Simulation summary

- (110) face of bare tungsten, ordered monolayer of the alcohol C8H18O (R-OH → RO* + ½ H2, R = octyl), grafting density 4.72 molecules/nm², 1 per simulation cell: optB88-vdW on rev-vdW-DF2 geometries (remark: not checked against measurements) reaction energy per molecule (from the uncoated surface and the gas, negative if favourable) -2.41 eV
- (100) face of bare copper, ordered monolayer of the sulfonic acid C12H26O3S (R-SO3H → RSO3* + ½ H2, R = dodecyl), grafting density 4.51 molecules/nm², 2 per simulation cell: r2SCAN+rVV10 on rev-vdW-DF2 geometries (remark: not checked against measurements) reaction energy per molecule (from the uncoated surface and the gas, negative if favourable) -2.67 eV, work function of the uncoated surface 4.65 eV
- clean (111) facet of Cu2O, ordered monolayer of the thiol C8H18S (R-SH → RS* + H*, R = octyl, H* on a surface anion), grafting density 4.84 molecules/nm², 3 per simulation cell: r2SCAN+rVV10 on rev-vdW-DF2 geometries (remark: not checked against measurements; a non-stoichiometric surface may be more stable; the molecules pull a cation off the surface, and may etch it) reaction energy per molecule (from the uncoated surface and the gas, negative if favourable) -2.39 eV
- bare α-Al2O3(0001) slab, ordered monolayer of the sulfonic acid C10H5F17O3S (R-SO3H → RSO3* + H*, R = 1H,1H,2H,2H-perfluorodecyl, H* on a surface anion), grafting density 3.41 molecules/nm², 2 per simulation cell: BEEF-vdW on rev-vdW-DF2 geometries (remark: not checked against measurements) reaction energy per molecule (from the uncoated surface and the gas, negative if favourable) -3.29 eV
- bare monoclinic WO3(001) substrate, ordered monolayer of the thiol C6H5F9S (R-SH → RS* + H*, R = 1H,1H,2H,2H-perfluorohexyl, H* on a surface anion), grafting density 1.84 molecules/nm², 1 per simulation cell: rev-vdW-DF2 (remark: not checked against measurements; protons moved, so the layer isn't quite the equation's product) reaction energy per molecule (from the uncoated surface and the gas, negative if favourable) -1.31 eV, reaction energy per area (from the uncoated surface and the gas, negative if favourable) -2.4 eV/nm²
- bare Mo(110), ordered monolayer of the phosphonic acid C11H25O3P (R-PO(OH)2 → RPO3H* + ½ H2, R = undecyl), 4.09 molecules per nm², 2 per cell: rev-vdW-DF2 (remark: not checked against measurements) reaction energy per molecule (from the uncoated surface and the gas, negative if favourable) -3.57 eV, reaction energy per area (from the uncoated surface and the gas, negative if favourable) -14.6 eV/nm², work function of the uncoated surface 4.83 eV
- bare monoclinic HfO2(-111) substrate, ordered monolayer of the carboxylic acid C13H23F3O2 (R-COOH → RCOO* + H*, R = 12,12,12-trifluorododecyl, H* on a surface anion), grafting density 2.29 molecules/nm², 1 per simulation cell: rev-vdW-DF2 (remark: not checked against measurements) reaction energy per molecule (from the uncoated surface and the gas, negative if favourable) -3.42 eV, reaction energy per area (from the uncoated surface and the gas, negative if favourable) -7.8 eV/nm²
- hydrogen-terminated silicon (100) 2×1 surface with one hydrogen atom on every dimer atom, ordered monolayer of the alkene C14H28 (Si-H* + R-CH=CH2 → Si-CH2CH2R*, R = dodecyl), grafting density 3.38 molecules/nm², 2 per simulation cell: BEEF-vdW on rev-vdW-DF2 geometries (remark: not checked against measurements) reaction energy per molecule (from the uncoated surface and the gas, negative if favourable) -1.77 eV
- bare TiN(100), ordered monolayer of the carboxylic acid C7H6O2 (R-COOH → RCOO* + ½ H2, R = phenyl), 3.2 molecules per nm², 2 per cell: rev-vdW-DF2 (remark: not checked against measurements) reaction energy per molecule (from the uncoated surface and the gas, negative if favourable) -2.51 eV, reaction energy per area (from the uncoated surface and the gas, negative if favourable) -8.0 eV/nm², work function of the uncoated surface 3.18 eV
- anatase-type TiO2 with a clean exposed (101) plane, ordered monolayer of the amine C4H11N (R-NH2 → RNH2*, R = butyl), grafting density 5.17 molecules/nm², 2 per simulation cell: rev-vdW-DF2 (remark: not checked against measurements) reaction energy per molecule (from the uncoated surface and the gas, negative if favourable) -1.36 eV, reaction energy per area (from the uncoated surface and the gas, negative if favourable) -7.1 eV/nm²